Computed values

## AlInSbBi (Pmm2, no. 25), (010) plane strained biaxially by -2.4%
PET-OMAD-S+D3(BJ) (machine-learned potential) results
remark: without LO-TO splitting
highest zone-center phonon frequency: 318 cm-1

## SrCuPtSn₂ (I4̄m2, no. 119)
HSE06 hybrid DFT results
formation energy: -0.58 eV/atom

## MoIr₃ (Pm3̄m, no. 221)
r2SCAN meta-GGA results
bulk modulus: 362 GPa

## Ag5Sn (R32)
vdW-DF-cx results
volume: 18.1 Å³/atom